Calculated properties

compound, case, functional, remark, shortest bond from adsorbate O to surface Hf [Å], largest change in C-O bond length on adsorption [Å]
tBuOH adsorbed on amorphous HfO2 with 6.7 OH per nm², "intact molecule, surface coverage 0.84 nm^-2", r2SCAN+rVV10, "one small patch, and a learned potential made the glass", 2.36, 0.018